First-principles data

Mo(111) with adsorbed Al(CH3)2I
functional: RPBE//rev-vdW-DF2
remark: the same calculation in rev-vdW-DF2 missed its lab check; some starts fell apart, so it may be short-lived
adsorption energy (negative if bound): -2.29 eV
formation energy (against Al(s), CH4(g), HI(g) and H2(g)): -1.95 eV

melt-quenched amorphous InGaZnO4 (quench rate 270 K/ps), O atom (bonded to 1 In, 2 Ga and 1 Zn; 3.44 Å from the defect) at an O vacancy (charge +2; the missing O was bonded to 2 In and 2 Zn; nearest metals Zn at 1.6 Å, Zn at 1.9 Å, In at 2.5 Å, In at 2.6 Å and Ga at 3.0 Å)
functional: HSE06 on r2SCAN geometries
remark: such values missed their lab check; a learned potential made the glass; includes a lasting rearrangement of the glass
quadrupole coupling C_Q of ¹⁷O: 2.74 MHz